Simulation summary

According to r2SCAN+rVV10, a Cl atom (in Cl4Ta; bonded to Ta, and to Ir of the surface; Cl-Ta 2.79 Å, Cl-surface Ir 2.37 Å) of reacted TaCl5 (split into Cl4Ta (on Ir and O) and Cl (on Ir)) on Ir(111) with one fcc-bound O atom per four top-layer Ir atoms (2×2 periodicity) (0.98 nm⁻² coverage) (remark: other products may be lower) has a z − z(top heavy atom of the adsorbate-free surface) of 1.1 Å. At the r2SCAN+rVV10 level, a Cl atom (bonded to Zr, and to Ti of the surface; Cl-Zr 2.77 Å, Cl-surface Ti 2.64 Å; one of 2 alike) of intact adsorbed ZrCl4 on TiSi2(001) (Strukturbericht C54, clean surface) (0.64 nm⁻² coverage) (remark: the thin slab distorts; the surface is metastable, as it has a lower form; partly dissociated, with a bond stretched by over 18%) shows a z − z(top heavy atom of the adsorbate-free surface) of 2.4 Å. At the r2SCAN+rVV10 level, an F atom (bonded to C; F-C 1.35 Å; one of 2 alike) of intact adsorbed hexafluorobutadiene on bare Ru(0001) (coverage 0.99 per nm²) shows a z − z(top heavy atom of the adsorbate-free surface) of 2.7 Å. At the r2SCAN+rVV10 level, an F atom (in F5W; bonded to W; F-W 1.85 Å) of the adsorbed product of the step O-H* + WF6 → O-WF5* + HF on hydroxylated (-111) surface of monoclinic HfO2 with 2.3 terminal and 2.3 bridging OH groups per nm² (0.76 nm⁻² coverage) (remark: the product may have lower forms) shows a z − z(top heavy atom of the adsorbate-free surface) of 2.2 Å. According to r2SCAN+rVV10, an N atom (in C12H31MoN4; bonded to 2 C and Mo; N-C 1.45 Å, N-Mo 1.97 Å) of the adsorbed product of the step O-H* + Mo(NtBu)2(NMe2)2 → O-Mo(NtBu)(NHtBu)(NMe2)2* on α-cristobalite SiO2(101) with 4.9 Q³ silanols/nm² (0.61 nm⁻² coverage) (remark: the product may have lower forms) has a z − z(top heavy atom of the adsorbate-free surface) of 1.9 Å. At the r2SCAN+rVV10 level, an O atom (bonded to C; O-C 1.15 Å) of intact adsorbed W(CO)6 on clean (100)-oriented TiN surface (0.86 nm⁻² coverage) shows a z − z(top heavy atom of the adsorbate-free surface) of 6.3 Å. At the r2SCAN+rVV10 level, an F atom (bonded to Si; F-Si 1.57 Å; one of 2 alike) of intact adsorbed SiF4 on Mo(110)-(2×1) with 0.5 ML of O in threefold hollow sites (0.89 nm⁻² coverage) (remark: partly dissociated, with a bond stretched by over 18%; at best metastable, as a reacted form is lower) shows a z − z(top heavy atom of the adsorbate-free surface) of 2.7 Å. At the r2SCAN+rVV10 level, an F atom (bonded to Si, and to Al of the surface; F-Si 1.81 Å, F-surface Al 1.76 Å; one of 2 alike) of intact adsorbed SiF4 on amorphous Al2O3 surface with F at an areal density of 7.2 atoms/nm² (0.90 nm⁻² coverage) (remark: one small patch, and a learned potential made the glass; the surface is metastable, as it has a lower form; at best metastable, as a reacted form is lower; a bond of the surface opens) shows a z − z(top heavy atom of the adsorbate-free surface) of -0.4 Å. According to r2SCAN+rVV10, an O atom (bonded to C, and to Si of the surface; O-C 1.30 Å, O-surface Si 1.81 Å) of intact adsorbed W(CO)6 on bare NiSi(010), in the setting Pnma, whose b is the shortest axis (coverage 0.89 per nm²) (remark: the thin slab distorts; the surface is metastable, as it has a lower form; a bond of the surface opens) has a z − z(top heavy atom of the adsorbate-free surface) of 1.5 Å. According to r2SCAN+rVV10, a Ru atom (bonded to 7 C, and to 2 Al and 2 Ru of the surface) of intact adsorbed Ru(EtCp)2 on clean (110)-oriented RuAl surface (1.00 nm⁻² coverage) (remark: partly dissociated, with a bond stretched by over 18%; at best metastable, as a reacted form is lower) has a z − z(top heavy atom of the adsorbate-free surface) of 2.3 Å.